Calculated properties

At the r2SCAN meta-GGA level, Re substituting for Mo at the Σ3 (111)[1-10] symmetric tilt grain boundary in bcc Mo (30-site bicrystal (narrowest width 4.5 Å, GBs 14 Å apart) with one Re per 0.17 nm² of GB, stretched normal to the GB plane at 0 K with the lateral cell vectors frozen) shows a mean lateral stress (at the highest normal stress, tension positive) of 25.9 GPa and a shear stress on the boundary plane (at the highest normal stress) of 0.0 GPa.